{"compound": "rutile SnO2", "space_group": "P42/mnm", "system": "Al on Sn's site next to a vacancy of O, charge +1, atom: Sn with 5 O at 1.97 to 2.04 Å, 2.3 Å from the defect", "method": "r²SCAN", "Bader charge of Sn (ground state) [e]": 2.48, "change in the Bader charge of Sn (from the perfect crystal) [e]": -0.10}
{"compound": "α-quartz SiO2", "space_group": "P3221", "system": "Sn on Si's site next to a vacancy of Si, charge 0, atom: Sn with 4 O at 1.91 to 2.02 Å, part of the defect", "method": "r²SCAN", "Bader charge of Sn (ground state) [e]": 2.54}